First-principles data

1. gaseous IrCp(CO)(NCMe)⁺, doublet, rearranged, cation of: (acetonitrile)(carbonyl)(cyclopentadienyl)iridium: ωB97X-D3(BJ) shortest iridium–carbon distance 1.906 Å, R_Ir–N 2.031 Å